Simulation summary

* LaFeCoB2 (I-4m2), (100) surface, 7.3 Å film: r2SCAN+rVV10 surface energy 2.64 J/m2
* In3AlN2P2 (P3m1), neutral P vacancy (next to 3 Al and 1 In), 32-atom cell: DFT-r2SCAN mean outward shift of the defect site's first shell of neighbours -0.023 Å, largest shift of a host atom 0.168 Å
* Ca₄In₃(112̄0) (R3̄, no. 148), 14.5 Å thick: optPBE-vdW work function 3.12 eV
* NZr₄ (Pm3̄m, no. 221), V(Zr)⁰ center (12-fold site), 40 atoms per supercell: DFT-r2SCAN mean outward shift of the defect site's first shell of neighbours 0.028 Å, largest shift of a host atom 0.043 Å